DFT-r2SCAN gives the (100) surface of Y2Be2GeO7 (space group P-421m) (ending in O over Y) a surface energy of 1.3 J/m2.
r2SCAN with HSE06 band edges gives a Cl-for-F substitution in hexagonal rubidium magnesium fluoride (space group P63/mmc) (site 6h at 0.52 0.04 0.25) a unpaired electrons (charge +2) of 0.00, a unpaired electrons (charge +1) of 1 and a unpaired electrons (charge 0) of 0.00.
DFT-r2SCAN predicts that a pair made of an interstitial H atom and a Ca-for-Ga substitution in monoclinic gallium oxide has a transition level above valence band (+1/0) of -0.08 eV.
r2SCAN+rVV10 predicts that a (001) slab of triclinic TeSO5 (space group P-1) (terminated by O (out of SO) over O, O, S (out of SO) and O) has a filled surface states above valence top of 0.69 eV, an empty surface states below conduction bottom of 0.39 eV and a tensile surface stress averaged over directions of 0.2 N/m.
DFT-HSE06 predicts that a pair made of a vacancy on the O sublattice and a N-for-O substitution in rutile tin dioxide has a binding energy (positive if they attract) (Fermi level at mid-gap) of 0.40 eV, a binding energy (positive if they attract) (Fermi level at the conduction band's bottom) of 0.65 eV and a binding energy (positive if they attract) (between neutral defects) of 1.01 eV.
DFT-r2SCAN predicts that the (111) surface of Ti7TaN8 (space group Fm-3m) (ending in half a plane of Ti over 4 N) has a work function of 3.8 eV.
r2SCAN+U gives a (0001) slab of trigonal Ba3NiTa2O9 (barium nickel tantalate) (space group P-3m1) (terminated by a half-occupied layer of Ni over Ba) a surface energy of 1.1 J/m2.
DFT-HSE06 predicts that Be on B's site in YAB (YAl3(BO3)4) (space group R32) (site 9e at 0.56 0 0.5) (remark: further charges may be stable) has a transition level above valence band (0/-1) of 0.92 eV and a transition level below conduction band (0/-1) of 6.44 eV.
r2SCAN with HSE06 band edges predicts that a vacancy on the Ag sublattice in tetragonal Ag2InBS4 (space group I-4) (site 2c at 0 0.5 0.25, in the growth that favours it most) has a formation energy with Fermi level at valence band top (charge 0) of 1.06 eV and a formation energy with Fermi level at valence band top (charge -1) of 1.17 eV.
r2SCAN+rVV10 predicts that cubic PbSn3Te4 (space group Pm-3m) has a formation energy of -0.3 eV/atom.
DFT-HSE06 predicts that a pair made of a C-for-Si substitution and a B-for-Si substitution in β-silicon nitride has a binding energy (positive if they attract) (B_Si(0) + C_Si(+1) → B_Si–C_Si(+1)) of 0.70 eV, a binding energy (positive if they attract) (B_Si(0) + C_Si(0) → B_Si–C_Si(0)) of 0.55 eV, a binding energy (positive if they attract) (B_Si(-1) + C_Si(0) → B_Si–C_Si(-1)) of -0.06 eV, a binding energy (positive if they attract) (B_Si(-1) + C_Si(-1) → B_Si–C_Si(-2)) of -0.17 eV and a binding energy (positive if they attract) (B_Si(-1) + C_Si(-2) → B_Si–C_Si(-3)) of -0.77 eV.
DFT-r2SCAN gives monoclinic CuSi2P3 (space group Cc) a formation energy of -0.3 eV/atom.